amorphous HfO2 with 6.7 OH per nm², reaction O-[C4H12NSi]* + Hf(NMe2)4 → O-Hf(NMe2)3* + [C4H12NSi]NMe2 (Hf(NMe2)4 = tetrakis(dimethylamido)hafnium) at a full inhibitor layer of bis(dimethylamino)dimethylsilane (bound by SiMe2(NMe2)2 + H* → SiC4H12N* + C2H7N; 1.7 per nm²), 1.19 nm² cell, gas at 10 Pa by transition-state theory on HSE06-D3(BJ)//r²SCAN+rVV10 (remark: not checked against measurements; a higher saddle may lie on the way; an unconfirmed saddle; one patch of a glass that a learned potential made; other bonds change too; with estimated vibrations) → log10 of the first-order rate constant for reaction of the adsorbed species, in s⁻¹, at 250 °C -10.4